First-principles data

F-modified Al(110) (8.9 F nm⁻² added to the bare surface), recoil ejection of AlF from the surface, kick along the outward normal to the group AlF as a whole, which has 4 Al-F and 1 Al-Al bonds to the surface and whose Al lies 1.43 Å below the highest atom, 0.90 nm² cell at 0 K by DFT-r2SCAN → mean Bader charge of the F bonded to it (before the kick) -0.90 e